{"formula": "perovskite-type CaTiO3 in which barium replaces 1 of the calcium atoms and hafnium replaces 1 of the titanium atoms in 8 formula units", "case": "single stress-free SQS cell, P1", "xc": "r2SCAN+rVV10", "remark": "not checked against measurements", "proportion of the valence band edge derived from oxygen states": 0.98, "CBM Ti fraction": 0.91, "CBM O fraction": 0.07}
{"formula": "RP Sr4Hf3O10", "case": "P21/c phase, (001) film, biaxial strain of 0%", "xc": "r2SCAN+rVV10", "remark": "not checked against measurements; the Ruddlesden-Popper cell can't hold tilts that may lower it", "proportion of the valence band edge derived from oxygen states": 0.95, "CBM Hf fraction": 0.80, "CBM Sr fraction": 0.14, "CBM O fraction": 0.06}
{"formula": "a (001) superlattice of perovskite BaTiO3 and BaZrO3", "case": "3 and 1 cation planes in turn, stress-free, space group Pmc21", "xc": "r2SCAN+rVV10", "remark": "not checked against measurements", "proportion of the valence band edge derived from oxygen states": 0.99, "CBM Ti fraction": 0.84, "CBM O fraction": 0.08, "CBM Zr fraction": 0.07}
{"formula": "CaTiO3 perovskite (2 Er_Ti + 1 O vacancy per 8 f.u.)", "case": "stress-free P1 structure, lowest-energy arrangement identified", "xc": "r2SCAN+rVV10", "remark": "not checked against measurements; 4f levels left out", "proportion of the valence band edge derived from oxygen states": 0.93, "CBM Ti fraction": 0.85, "CBM O fraction": 0.10}
{"formula": "perovskite-type BaZrO3 in which tantalum replaces 1 of the zirconium atoms and nitrogen replaces 1 of the oxygen atoms in 8 formula units", "case": "stress-free P4 structure, lowest-energy arrangement identified", "xc": "r2SCAN+rVV10", "remark": "not checked against measurements; its symmetry isn't settled", "proportion of the valence band edge derived from oxygen states": 0.51, "proportion of the valence band edge derived from nitrogen states": 0.39, "proportion of the valence band edge derived from tantalum states": 0.06, "CBM Zr fraction": 0.59, "CBM Ta fraction": 0.31, "CBM Ba fraction": 0.05}
{"formula": "perovskite SrHfO3 with 1 La and 1 K co-substituted on the Sr site in 8 formula units", "case": "unstressed, most stable arrangement identified, Pm space group", "xc": "r2SCAN+rVV10", "remark": "not checked against measurements", "proportion of the valence band edge derived from oxygen states": 0.95, "CBM Hf fraction": 0.77, "CBM Sr fraction": 0.08, "CBM La fraction": 0.07, "CBM O fraction": 0.07}